DFT results

Within r2SCAN+rVV10, B₂O₃ (boron oxide) (R3, No. 146) is found to have a density of 1.39 g/cm³, an energy above competing phases of 78 meV/atom and a cohesive energy of 6.73 eV/atom. When B2O3 (amorphous, vitreous) is measured, the density is 1.81 g/cm³. When B2O3 (phase not stated) is measured, the cohesive energy is 6.18 eV per atom.
RhC₂O₅ (P2₁/c, No. 14) was studied in r2SCAN+rVV10, where its density equals 3.61 g/cm³, its energy above competing phases equals 88 meV/atom and its cohesive energy equals 5.58 eV/atom.
CuTaF8 (Cmcm) was studied in r2SCAN+rVV10, where its density equals 4.92 g/cm³, its energy above competing phases equals 35 meV/atom and its cohesive energy equals 4.69 eV/atom.
MnAuSi2 (P4/mmm) was studied in DFT (r2SCAN), where its density equals 9.64 g/cm³, its energy above competing phases equals 86 meV/atom, its cohesive energy equals 4.11 eV/atom and its states at Fermi level equals 0.22 per eV per atom.
Within r2SCAN+rVV10, Be₃Sb₂P₄ (P1̄, No. 2) is found to have a density of 3.76 g/cm³, an energy above competing phases of 68 meV/atom and a cohesive energy of 3.72 eV/atom.
GaCuTi₆ (I4/mmm, No. 139) was studied in DFT (r2SCAN), where its density equals 5.44 g/cm³, its energy above competing phases equals 17 meV/atom, its cohesive energy equals 4.55 eV/atom and its states at Fermi level equals 0.68 per eV per atom.
Within r2SCAN+rVV10, RuIrSe4 (Pnma) is found to have a density of 8.92 g/cm³, an energy above competing phases of 11 meV/atom and a cohesive energy of 4.65 eV/atom.
Within DFT (r2SCAN), FeB-type hafnium monoboride is found to have a density of 12.17 g/cm³, a cohesive energy of 7.07 eV/atom and a states at Fermi level of 0.371 per eV per atom. Experimentally, it has a density of 12.19 g/cm³ (orthorhombic).
Within DFT (r2SCAN), Sn₂Co₂Ge (P6/mmm, No. 191) is found to have a density of 7.53 g/cm³, an energy above competing phases of 64 meV/atom, a cohesive energy of 3.95 eV/atom and a states at Fermi level of 0.29 per eV per atom.
Within r2SCAN+rVV10, TiMgTe (P3, No. 143) is found to have a density of 3.99 g/cm³, an energy above competing phases of 151 meV/atom, a cohesive energy of 3.61 eV/atom and a states at Fermi level of 0.27 per eV per atom.
Ru₃YP₄ (P1̄, No. 2) was studied in r2SCAN+rVV10, where its density equals 6.89 g/cm³, its energy above competing phases equals 191 meV/atom, its cohesive energy equals 5.61 eV/atom and its states at Fermi level equals 0.36 per eV per atom.
Within r2SCAN+rVV10, Zn₂HgO₃ (Pmn2₁, No. 31) is found to have a density of 8.29 g/cm³, an energy above competing phases of 123 meV/atom, a cohesive energy of 3.25 eV/atom and a states at Fermi level of 0.00 per eV per atom.
Sr4S3 (I-43d) was studied in DFT (r2SCAN), where its density equals 3.99 g/cm³, its energy above competing phases equals 363 meV/atom, its cohesive energy equals 4.04 eV/atom and its states at Fermi level equals 0.44 per eV per atom.
Within r2SCAN+rVV10, FeIn₂Se₄ (iron indium selenide) (I4̄, No. 82) is found to have a density of 5.29 g/cm³ and a cohesive energy of 3.57 eV/atom.
ordered AlAs₀.₈P₀.₂ (P2₁, No. 4) was studied in r2SCAN+rVV10, where its density equals 3.48 g/cm³, its energy above competing phases equals 7 meV/atom and its cohesive energy equals 4.08 eV/atom.
Within r2SCAN+U+rVV10, NiAl₂Cl₈ (nickel tetrachloroaluminate) (C2/c, No. 15) is found to have a density of 2.45 g/cm³ and an energy above competing phases of 33 meV/atom.
InMg₂C (P3m1, No. 156) was studied in DFT (r2SCAN), where its density equals 3.74 g/cm³, its energy above competing phases equals 49 meV/atom, its cohesive energy equals 3.41 eV/atom and its states at Fermi level equals 0.29 per eV per atom.
VPd₂F₇ (P4₂/mnm, No. 136) was studied in r2SCAN+U, where its density equals 4.71 g/cm³ and its energy above competing phases equals 112 meV/atom.
Within DFT (r2SCAN), Ge₂MoN₄ (P6₃, No. 173) is found to have a density of 4.26 g/cm³, an energy above competing phases of 321 meV/atom and a cohesive energy of 4.62 eV/atom.
Sn₂La₂O₅ (Cmme, No. 67) was studied in r2SCAN+rVV10, where its density equals 5.44 g/cm³, its energy above competing phases equals 170 meV/atom and its cohesive energy equals 5.92 eV/atom.
ZrRh₂S₅ (Cmcm, No. 63) was studied in r2SCAN+rVV10, where its density equals 5.57 g/cm³, its energy above competing phases equals 93 meV/atom, its cohesive energy equals 5.11 eV/atom and its states at Fermi level equals 0.01 per eV per atom.
rock-salt scandium phosphide was studied in r2SCAN+rVV10, where its density equals 3.38 g/cm³, its energy above competing phases equals -273 meV/atom, its cohesive energy equals 5.59 eV/atom and its states at Fermi level equals 0.10 per eV per atom. Measurements on it find a density of 3.28 g/cm³ (X-ray) and a cohesive energy of 1062 kJ/mol (heats of formation).
KFe5O8 (P4332) was studied in r2SCAN+U, where its density equals 4.68 g/cm³ and its energy above competing phases equals 102 meV/atom.
Within DFT (r2SCAN), CoFeLu₂C₂ (Pmmm, No. 47) is found to have a density of 9.31 g/cm³, a cohesive energy of 5.90 eV/atom and a states at Fermi level of 0.388 per eV per atom.
SnMg₂Ba (Cmcm, No. 63) was studied in DFT (r2SCAN), where its density equals 3.90 g/cm³, its energy above competing phases equals 77 meV/atom, its cohesive energy equals 2.63 eV/atom and its states at Fermi level equals 0.31 per eV per atom.
MoMn3C (P4/mmm) was studied in DFT (r2SCAN), where its density equals 6.91 g/cm³, its energy above competing phases equals 31 meV/atom, its cohesive energy equals 4.63 eV/atom and its states at Fermi level equals 0.40 per eV per atom.
Within optB86b-vdW, InScS₂ (R3̄m, No. 166) is found to have a density of 4.18 g/cm³ and an energy above competing phases of 6 meV/atom.
Within DFT (r2SCAN), FeYSi (P4/nmm, No. 129) is found to have a density of 5.20 g/cm³, an energy above competing phases of 53 meV/atom and a states at Fermi level of 0.34 per eV per atom.
Al₂CuNi₃Ta₂ (Pn3̄m, No. 224) was studied in DFT (r2SCAN), where its density equals 10.27 g/cm³, its energy above competing phases equals 57 meV/atom, its cohesive energy equals 5.49 eV/atom and its states at Fermi level equals 0.38 per eV per atom.
SnAlInO₄ (P2₁/m, No. 11) was studied in r2SCAN+rVV10, where its density equals 5.93 g/cm³, its energy above competing phases equals 60 meV/atom and its cohesive energy equals 5.28 eV/atom.
Within DFT (r2SCAN), Nb3Ag5 (Cmmm) is found to have a density of 9.55 g/cm³, an energy above competing phases of 332 meV/atom, a cohesive energy of 3.87 eV/atom and a states at Fermi level of 0.74 per eV per atom.
Within r2SCAN+rVV10, Mn₂GeSe₅ (P3m1, No. 156) is found to have a density of 5.60 g/cm³, an energy above competing phases of 39 meV/atom, a cohesive energy of 3.63 eV/atom and a states at Fermi level of 0.40 per eV per atom.